Calculated properties

Calculations on Lu4PAsSb2 (space group P2/m) with vdW-DF-C09 (remark: doubtful: it includes the strain energy of another functional's geometry) yield an energy of formation of -1.3 eV per atom.

Calculations on NiIrGe2 (space group P2_1/m) with TM yield a density of states within about 0.2 eV of the Fermi level of 0.352 states/eV per atom.

With DFT (r2SCAN), we obtain for V2Cu (space group Fmmm) a volume of 13 Å³ per atom.

With rev-vdW-DF2, we obtain for GePbMg2O4 (space group Pmm2) (remark: doubtful: the gap is so narrow that the bands may be inverted) a mean electron mass of 0.36 electron masses.

Calculations on sulphur (space group C2/m) with QSGW yield a theoretical smallest direct gap of 2.433 eV.

Calculations on 2H-CuAlO2 (space group P63/mmc) with hybrid DFT (HSE06) yield a theoretical band gap of 3.5 eV.

With LDA (VWN), we obtain for δ-MoN (space group P63mc) (at 10 GPa) a density of states within about 0.4 eV of the Fermi level of 0.390 states/eV per atom.

With DFT (r2SCAN), we obtain for BaCuPO4 (space group I-4) an energy of formation of -2.3 eV per atom.

With DFT (PBEsol), we obtain for MgInSnBi (space group P4mm) an energy of formation of -0.1 eV per atom.

Calculations on HfTaSnTe6 (space group P3m1) (uniaxially strained by -1.5% along [1-100]) with r²SCAN+D3(BJ) yield a mean transverse strain of 0.406 %.

Calculations on TiZnSn (space group P6_3/mmc) with DFT (r2SCAN) yield an energy of formation of -0.1 eV per atom.

Calculations on Ca2IrAlO6 (space group C2/m) (in the Ca2IrGaO6 lattice) with r²SCAN+rVV10 yield a density of states within about 0.2 eV of the Fermi level of 0.323 states/eV per atom, a spin polarisation near the Fermi level of -95.06 % and a largest spin moment on one atom of 1.088 μB.

Calculations on YSn3 (space group Cmcm) (at 2 GPa) with DFT (r2SCAN) yield a density of states within about 0.2 eV of the Fermi level of 0.357 states/eV per atom, a shear modulus (Hill average) of 40.67 GPa, a Young's modulus (Hill average) of 102.3 GPa, a Poisson's ratio (Hill average) of 0.258, a longitudinal speed of sound in a polycrystal of 4.184 km/s and a transverse speed of sound in a polycrystal of 2.390 km/s.

With r²SCAN+D3(BJ), we obtain for In3Ga3Se4Te2 (space group Cm) a hole mass (harmonic mean over directions) of 0.255 m_e.

Calculations on HgMg4S5 (space group I-4) (uniaxially strained by +1.5% along [110]) with hybrid DFT (HSE06) yield a theoretical band gap of 3.4 eV.

Calculations on Bi2Te3O10 (space group C2/c) (-0.75% biaxial strain in the (001) plane) with hybrid DFT (HSE06) yield a theoretical band gap of 4.0 eV.

Calculations on cobalt(III) bromide (space group C2/m) with rev-vdW-DF2 (remark: doubtful: two programs disagree under rev-vdW-DF2) yield a theoretical smallest direct gap of 0.851 eV.

With DFT (r2SCAN), we obtain for CdCr2GeO6 (space group R3) (remark: without LO-TO splitting) a top optical phonon of 680 cm⁻¹.

With DFT (PBEsol), we obtain for C3H9Br2ITe (space group C2/c) an elastic Debye temperature of 95.83 K.

Calculations on AgYF4 (space group P4/mmm) with HSE06+BSE yield a binding energy of the lowest direct exciton of 2.071 eV, a reflectance at 589 nm of 5.232 % and a refractive index at 589 nm of 1.593.

With r²SCAN+D3(BJ), we obtain for TaSn2S3Se3 (space group P3m1) (on the lattice of TaPt2S3Se3) a density of states within about 0.2 eV of the Fermi level of 0.218 states/eV per atom.

Calculations on Ba2Ag4Sn3P (space group P-4m2) (+4.5% [110]/[001] shear strain) with DFT (r2SCAN) yield a density of states within about 0.2 eV of the Fermi level of 0.432 states/eV per atom, an energy relative to the unstrained cell of 3.183 meV/atom and a shear stress of 0.936 GPa.

With DFT (PBEsol), we obtain for La8P3NS3 (space group R-3m) an energy of formation of -1.7 eV per atom.

With DFT (PBEsol), we obtain for PbCd3Te4 (space group R3m) a theoretical band gap of 0.9 eV.